(112̄0)-oriented Zn₂PI surface (P3m1), slab thickness = 8.1 Å by PBEsol → electron affinity (EA) 3.50 eV
magnesium zinc oxide (Mg₄Zn₃O₇) (C2/m), (001)-oriented surface, slab thickness = 13.4 Å by PBE → γ_surf 1.15 J m⁻²
In3P2As (I-4m2), (100) surface, 8.5 Å film by PBE+D3(BJ) → electron affinity (EA) 4.08 eV
CoSBr (Pmmn), sheet, 2 layers by vdW-DF-cx → calculated VBM–CBM gap 0.00 eV